First-principles data

amorphous Ga-Zn oxide (Ga:Zn = 1:5), Ga atom (bonded to 4 O; 2.98 Å from the defect) (the lower in coupling of 2 such) at interstitial H (charge -1; as H on metal; nearest metals Zn at 1.6 Å, Zn at 1.7 Å, Zn at 2.7 Å, Zn at 2.9 Å and Zn at 3.0 Å) / HSE06 on r2SCAN geometries (remark: such values missed their lab check; a learned potential made the glass; usually not the lowest form at this charge; includes a lasting rearrangement of the glass) / ⁷¹Ga NMR quadrupolar coupling parameter C_Q: 6.8 MHz
bilayer of MoSiGeN4 (N-Si-N-Mo-N-Ge-N from the bottom) on MoSi2N4 in AbBcBbA BcCaCcB stacking, sites lettered from the bottom, anions in capitals, strained to a common lattice / r2SCAN+rVV10 (remark: not checked against measurements) / interlayer spacing d (between the facing atomic planes): 2.990 Å / electrostatic potential difference (vacuum above minus vacuum below): -438.3 mV / frequency of the shearing vibration between rigid layers: 18.1 cm⁻¹ / rigid-layer breathing mode frequency: 32.5 cm⁻¹ / transferred electron density Δn (bottom layer → top layer): -2.91 ×10¹² cm⁻²
the reaction CH3C(C)NCCHN* → CH3C(C)NC* + HCN* on Al/Co-terminated CoAl(110) precovered with 3.3 AlCl per nm², 0.91 nm² cell / rev-vdW-DF2 (remark: this method missed its lab check on clean surfaces' barriers; the barrier may be too high, as the path starts above the reactants' lowest state) / activation barrier relative to the adsorbed reactant: 1.31 eV / activation barrier for the back reaction starting from separately adsorbed products: 2.12 eV / ΔΔE_TS (covered − clean, each vs. gas phase): -0.01 eV
abstraction SnCl$_2$(g) + SiCl$_3$(g) → SnCl(g) + SiCl$_4$(g) / r2SCAN-D4//ωB97X-D3(BJ) (remark: the same calculation in ωB97M-V missed its lab check on activation energies) / activation enthalpy at 298 K relative to the separated reactants on the doublet surface: -32.3 kJ mol⁻¹
hydroxylated α-quartz SiO$_2$(10$\bar{1}$0) with 7.6 vicinal silanols nm⁻², etch step (*O)3Si(OH) + HF(g) + H2O(g) → (*O)2SiF(OH) + *OH + H2O(g) (HF breaking the Si-O back bond, with H2O as the proton's relay), 1.31 nm² cell / HSE06-D3(BJ)//r2SCAN+rVV10 with a ωB97M-V cluster correction (remark: not checked against measurements) / E$_{coads}$ (both molecules before reaction, negative when bound): -1.28 eV / relative energy of the separated products (separated reactants = 0): 0.29 eV / ΔE (separated reactants → adsorbed products): -0.15 eV
CH$_3$O on O-precovered Mo(110) (10.7 O/nm²), 1.12 nm² cell / rev-vdW-DF2 (remark: the layer rearranges into a lower form than its reference; the layer has a lower arrangement that the search missed) / smallest bond length between O of the adsorbate and Mo of the surface: 2.09 Å / adsorbate C–H bond length: 1.10 Å / adsorbate C–O bond length: 1.45 Å
excess oxygen atom in a-Pd$_{80}$Si$_{20}$, mean over cells, without zero-point energy / r2SCAN (remark: not checked against measurements; a learned potential made the glass) / solution energy E$_s$ per dissolved atom at the energetically preferred site, from O$_2$ gas (spin S = 1): -0.82 eV
the second transition state in the aqueous cleavage of the Ge-Ge bond of Ge(OGeH3)(GeH3)2-GeH3 (a cluster model of germanium under its native oxide) by HF2⁻, 3 further explicit waters, etchant at 1 mol/L, direct path with no adduct; at this point: H transfer / B3LYP-D4/C-PCM / germanium–germanium separation along the bond to the leaving group: 4.092 Å / imaginary-mode frequency ν$_i$ (magnitude): 1011 cm⁻¹
In/1T-SnS$_2$ monolayer (single adatom) / transition-state theory on r2SCAN+rVV10 (remark: this method missed its lab check on barriers; may depend on the cell and k-mesh) / Γ$_{hop}$ per path in the easiest direction at 25 °C: 8.6e+09 s⁻¹ / Γ$_{hop}$ per path in the easiest direction at 100 °C: 2.3e+10 s⁻¹
rutile SnO$_2$, Cd$_{Sn}$, charge -1, spin 1/2, about C2h symmetry, nucleus: O with 2 Sn at 2.04 Å and 1 Cd at 2.15 Å, with the most spin, mean of 2 alike / DD-PBE0 on HSE06 geometries / isotropic ¹⁷O hyperfine constant A$_{iso}$: -45.1 MHz / electron–nuclear dipolar coupling constant T for ¹⁷O (A∥ = A$_{iso}$ + 2T): -42.6 MHz / ¹⁷O NQCC: 8.42 MHz / spin density integrated over the atom's Voronoi cell: 0.263 electrons
In on Al's site near the interface of amorphous Al2O3 on amorphous InGa3Zn2O8, 1.3 Å into the amorphous Al2O3 from interface 2, at a site bonded to 4 O / TASK (remark: one site in one model; shallow levels aren't counted) / stable charge state q for any E$_F$ in the a-InGa$_3$Zn$_2$O$_8$ gap: 0.00 e
a-Ga$_2$O$_3$, O atom (bonded to 4 Ga; 2.93 Å from the defect) at interstitial H (charge -1; as a hydroxyl; nearest metals Ga at 2.4 Å, Ga at 2.6 Å, Ga at 2.8 Å, Ga at 2.8 Å and Ga at 2.9 Å) / r2SCAN (remark: such values missed their lab check; a learned potential made the glass; metals trap two of the electrons; the sign means little, as η is near 1) / ¹⁷O QCC (C_Q): 2.01 MHz / η$_Q$: 0.93
pristine (110) facet of rutile-type TiO$_2$, F atom (in F4Mo; bonded to Mo; F-Mo 1.91 Å) of reacted MoF6 (split into F4MoO (with O from the slab, on O and Ti) and 2 × F (on Ti)), coverage 0.87 per nm² / PBEsol ΔSCF on r2SCAN+rVV10 geometries (remark: its lab check passed, but had no case like this; other products may be lower) / F 1s BE (vs. E$_{vac}$ of the adsorbate-free surface, one-point calibration to experiment): 689.00 eV
otherwise clean GaN(10-10), reaction N2H4(g) + C2H5* → N2H3* + C2H6(g) (exchange with a surface group; the molecule's H atom bonds to the surface group's C atom, and the rest of the molecule stays on the surface) at a surface Ga atom, a neighbouring N bears H, 1.32 nm² cell / RPBE//r2SCAN+rVV10 (remark: not checked against measurements) / adsorption energy of the reactant before it reacts (negative values mean binding): -1.21 eV / reaction energy after desorption of the gaseous product, relative to the separated reactants: -0.54 eV / ΔE$_{rxn}$ from the separated reactants to the adsorbed products, prior to desorption: -0.32 eV / ΔE$_{des}$ of the gaseous product: -0.22 eV
cleavage of SiH$_4$* into SiH$_3$* + H* on a NbSi$_2$(10$\bar{1}$2) slab terminated by Si and pre-covered by 3.9 N(CH$_3$)$_2$ per nm², 1.53 nm² cell / harmonic transition-state theory on optB88-vdW//rev-vdW-DF2 (remark: the same calculation in rev-vdW-DF2 missed its lab check on clean surfaces' barriers; the layer rearranges into a higher form than its reference, and a lower one may exist; any barrier to entering the layer is left out) / log10 of the reactive sticking coefficient at 300 °C, neglecting site blocking by the layer: -2.0
reaction Co(Cp)* → Co(cyclo[CCHCHCHCH])* + H* on Co/Si-terminated CoSi2(110) / rev-vdW-DF2 / C-H separation at the saddle point for the dissociating bond: 1.80 Å / TS imaginary mode frequency with a frozen slab (absolute value): 656 cm⁻¹ / net Bader charge of the adsorbate at the transition state: -0.91 e / zero-point energy contribution to the forward activation barrier: -0.17 eV
InAs (F$\bar{4}$3m), under a constant hydrostatic tension of 2 GPa, in shear on (111) along [11-2], other stresses relaxed, stress and strain counted from the hydrostatic state / r2SCAN / strain perpendicular to the slip plane at a shear strain of 42%: -2.0 % / strain perpendicular to the slip plane at a shear strain of 45.5%: -2.5 % / strain perpendicular to the slip plane at a shear strain of 49%: -3.0 %
β-Si$_3$N$_4$(10$\bar{1}$0) surface with 4.5 NH$_2$ and 4.5 NH groups per nm², O atom (bonded to Si of the surface; accepting 2 H bonds from N) of reacted O2 (split into O (on Si) and H2NO (with NH2 from the slab, with no bond to the surface)), coverage 0.76 per nm² / r2SCAN ΔSCF on r2SCAN+rVV10 geometries (remark: not checked against measurements; other products may be lower) / initial-state O 1s chemical shift referenced to O bonded to 2 H atoms in the free H$_2$O molecule: -1.63 eV
hydroxylated α-Al$_2$O$_3$(0001) (15.3 bridging OH/nm²), C atom (in C4H10AlO; bonded to 3 H and C; one of 2 alike) of the adsorbed product of the step O-H* + AlMe2(OiPr) → O-AlMe(OiPr)* + CH4, coverage 0.73 per nm² / HSE06 ΔSCF on r2SCAN+rVV10 geometries (remark: not checked against measurements; the product may have lower forms) / shift in carbon 1s binding energy from that of carbon bonded to 3 H and one C in gaseous dimethylaluminium isopropoxide: -1.46 eV
subsurface interstitial N under the stepped Ru(10-15) surface, the most weakly bound atom of an adsorbed layer of 4.9 N atoms/nm² (5 per cell), with the others left on the surface, most stable site up to 2.15 Å deep / rev-vdW-DF2 / lowest of the three vibrational frequencies of N (host atoms fixed): 477 cm⁻¹ / second lowest of the three N normal-mode frequencies in a rigid host: 503 cm⁻¹ / frozen-host frequency of the hardest of the three vibrational modes of the nitrogen atom: 754 cm⁻¹
NiSi2 (Fm-3m), Nb on Si's site / PBEsol on r2SCAN geometries (remark: not checked against measurements) / Nb impurity formation energy, referenced to bulk Nb and bulk Si: 0.83 eV
near-interface In vacancy at Al$_2$O$_3$ on In-terminated InP(001), 3.5 Å into the InP from interface 1, the upper cation-terminated (001) face of InP against Al2O3, at a site bonded to 4 P / HISS (remark: one site in one model; the defect moves or rebonds away from this site; includes a wider rearrangement of the stack; the same calculation in HSE06 missed its lab check) / effective correlation energy U_eff at charge state 0: 0.28 eV / effective correlation energy U_eff at charge state -1: 0.12 eV
SiO$_2$/4H-SiC(11$\bar{2}$0) structure after nitridation, C on Si's site (charge 0; 3.7 Å into the 4H-SiC from the interface; nearest its centre are C at 0.0 Å, C at 1.7 Å and C at 1.7 Å) in a stack / PBEsol on HSE06 geometries (remark: atoms' shifts narrowly missed their lab check; one small model of the interface) / defect-induced C 1s core-level binding energy shift (initial-state approximation, mean of 2 atoms at 1.7 Å from the defect centre, lower-valued of 2 groups there): 0.68 eV / defect-induced initial-state C 1s binding-energy shift averaged over 2 atoms 1.7 Å from the defect center (higher-valued of 2 site types at that distance): 0.73 eV / defect-induced Si 2p core-level binding energy shift (initial-state approximation, mean of 7 atoms at 3.0 Å from the defect centre, lower-valued of 2 groups there): -0.01 eV / defect-induced initial-state Si 2p binding-energy shift averaged over 4 atoms 3.0 Å from the defect center (higher-valued of 2 site types at that distance): 0.02 eV / defect-induced initial-state Si 2p core-level shift for one atom 3.1 Å from the defect center: 0.02 eV
clean Pt(111) surface, surface Pt atom (bonded to 9 Pt, and to Si of the adsorbate; 0.2 Å above the adsorbate-free surface's top heavy atom; one of 2 alike) beside the adsorbed product of the step SiMe3* → SiMe2* + Me* (earlier: SiMe3(NMe2) dissociates at its bond to NMe2), coverage 0.94 per nm² / r2SCAN on r2SCAN+rVV10 geometries (remark: the program warned about the relaxation's electronic state; the product may have lower forms) / initial-state Bader charge of Pt (no core hole): -0.49 e / final-state Bader charge of Pt, including the core-hole charge: -0.35 e